Within GGA-PBEsol, SrMnTiSe₄ (Imma, no. 74) is found to have a lattice constant a of 7.697 Å, a lattice constant b of 7.909 Å, a lattice constant c of 11.51 Å, a density of 4.801 g/cm³, a mean distance to the nearest neighbour of 2.556 Å and a shortest distance from Ti to its first shell of neighbours of 2.528 Å. FeVAlO₄ (Imma, no. 74) was studied in PBE+U, where its lattice constant a equals 5.815 Å, its lattice constant b equals 6.017 Å and its lattice constant c equals 8.568 Å. Within GGA-PBEsol, Mn2PtCo (C2/m) (at 7.5 GPa) is found to have a lattice constant a of 8.297 Å, a lattice constant b of 2.547 Å, a lattice constant c of 4.307 Å, a density of 13.50 g/cm³, a mean distance to the nearest neighbour of 2.391 Å and a mean distance from the Pt site to its 12 nearest neighbours of 2.538 Å. Within GGA-PBE, SnGeSi (Cm, no. 8) is found to have a lattice constant a of 13.93 Å, a lattice constant b of 4.207 Å, a lattice constant c of 5.960 Å, a density of 4.613 g/cm³, a mean distance to the nearest neighbour of 2.479 Å and a β of the conventional cell of 115.2 °.